At the r²SCAN+rVV10 level, one Pb atom on free-standing monolayer h-BN with a Stone-Wales defect (at the transition state for passing through) (remark: the atom heals the defect) shows an atom height above the monolayer mid-plane of 0.41 Å, a net atomic charge of Pb from Bader analysis of 1.20 e, a local magnetic moment on the Pb atom from Hirshfeld partitioning of 0.00 Bohr magnetons, a total spin magnetic moment of 0 Bohr magnetons, a nearest-neighbor Pb–N distance of 2.04 Å and an energy required to deform the sheet of 6.48 eV. At the DD-r²SCAN + one-dimensional multiphonon theory with HSE06 coupling level, bromine incorporated on the oxygen sublattice (Br_O) in monoclinic HfO₂ [P2₁/c] (O site, CN = 3 (Hf), d_avg = 2.08 Å, M = 0 μB (q = +3), 1 μB (q = +2)) (remark: it has rearranged away from the named sites; a lower electronic state was found; one charge is never the lowest (negative U); from an extrapolated curve; other routes probably dominate; such values missed their lab check badly, and real capture can be far faster) shows a σ_n(T = 300 K) for direct multiphonon capture of an electron at a defect of charge +3 of 1e-17 cm².